DFT results

Calculations on a 2D sheet of rhombohedral Sb$_{2}$Se$_{2}$Te [R$\bar{3}$m] (number of layers: 2) with r²SCAN+D4 (remark: doubtful: the k-points may have missed a band edge, or a crossing of bands) yield a calculated energy band gap of 0.78 eV.